DFT results

| compound | symmetry | case | functional | mean distance from N to 3 Ga neighbours (for the defect's N, 64-site cell, one k-point) [Å] |
|---|---|---|---|---|
| zinc-blende GaAs | F-43m | Ga on As's site next to N on As's site, charge -2, Cs symmetry | HSE06 at r²SCAN's lattice | 2.055 |